Simulation summary

Q: What does HISS give for a vacant arsenic site near the boundary between the HfO₂ overlayer and gallium-terminated GaAs(001) (depth 7.6 Å into GaAs from interface 1 (top cation-terminated GaAs(001)/HfO₂ interface), bonded to 4 Ga) (remark: one site in one model; shallow levels aren't counted; the defect moves or rebonds away from this site)?
A: The thermodynamically stable charge state for EF at the GaAs valence band maximum is 3 e and the stable charge state at the CBM of GaAs is -3 e.

Q: What does r²SCAN give for an As vacancy with added H near the interface of Al2O3 on As-terminated GaAs(001) (0.7 Å into the GaAs from interface 1, the upper As-terminated (001) face of GaAs against Al2O3) (remark: one site in one model; shallow levels aren't counted; includes a wider rearrangement of the stack; a stable charge may be missing; its depth differs with its charge)?
A: The thermodynamically stable charge state for EF at the GaAs valence band maximum is 0.00 e and the stable charge state at the CBM of GaAs is -2 e.